Q: What does HSEsol give for Mg₇S₅Se₂ in R3̄m, #166?
A: The calculated electronic band gap is 2.84 eV.

Q: What does DFT-HSE06 give for BaSrLi2S2F2 in P4mm?
A: The calculated lowest direct band-gap energy E_dir is 4.576 eV.

Q: What does DFT-r2SCAN give for Cu₂SiSe₃ in P2₁/c, #14 ((001) biaxial strain, ε = -0.75%)?
A: The conduction-band effective mass is 0.17 m_e.

Task: estimate the CHGNet 0.3.0 (machine-learned potential) result for Cu2CdSnTe4 in I-42m.
Answer: volume 31.2 Å³/atom

Q: What does DFT-PBEsol give for W₄BC in P2/c, #13?
A: The DOS near E_F (about ±0.4 eV) is 0.435 states/eV per atom.

Task: estimate the DFT-PBEsol result for the hafnium palladium silicide HfPd₃Si₄ in Pm, #6.
Answer: Pd-site bond distance averaged over the first neighbor shell 2.554 angstrom

Q: What does PET-MAD-S 1.6 (machine-learned potential) give for the calcium molybdenum oxide Ca₂MoO₄ in I4/mmm, #139?
A: The lowest zone-center optical phonon frequency (negative if imaginary) is -44.16 cm-1.

Q: What does MACE-MPA-0+D3(BJ) (machine-learned potential) give for the sodium strontium selenide Na₂SrSe₂ in P3̄m1, #164 (remark: without LO-TO splitting)?
A: The highest-frequency Γ mode without LO–TO splitting is 198 cm-1.

Q: What does DFT-r2SCAN give for Hf₄NbC₃N₂ in R3̄m, #166?
A: The volume is 11.8 Å³/atom.

Q: What does HSE12 give for the silver cadmium aluminum selenide AgCd₂AlSe₄ in Fmm2, #42?
A: The calculated electronic band gap is 2.16 eV.

Task: estimate the DFT-HSE06 result for SrCuMnGe2 in I-4m2 (+3% uniaxial strain along [001], other dimensions held).
Answer: magnetic moment per atom 0.85 μ_B/atom

Task: estimate the r2SCAN0 result for Mg₃Hg₃Se₄Te₂ in P3m1, #156 (at a pressure of 1 GPa).
Answer: calculated lowest direct band-gap energy E_dir 1.242 eV

Task: estimate the DFT-HSE06 result for Na2CuBi3ZrS8 in C2/m.
Answer: calculated density 5.113 g/cm^3, average distance from each atom to its closest neighbor 2.649 angstrom, lattice parameter a 13.64 angstrom, unit-cell parameter b 7.953 angstrom, c 8.039 angstrom and conventional unit-cell parameter β 126.2 °

Task: estimate the PET-MAD-S 1.6 (machine-learned potential) result for the titanium tantalum zinc carbide Ti₃TaZn₂C₂ in P3m1, #156.
Answer: incompressibility 144 GPa

Task: estimate the DFT-r2SCAN result for the manganese ruthenium silicide MnRu₅Si₄ in P4/mmm, #123 (remark: not the ground state).
Answer: DOS near E_F (about ±0.2 eV) 0.333 states/eV per atom, G_VRH 103.3 GPa, VRH Young's modulus 272.5 GPa, C11 484.4 GPa, C12 153.9 GPa and C13 139.1 GPa

Q: What does DFT-r2SCAN give for the plutonium ruthenium silicide PuRu₂Si₂ in Fmmm, #69 ((001) biaxial strain, ε = +1.2%) (remark: not the ground state)?
A: The volume is 17.0 Å³/atom.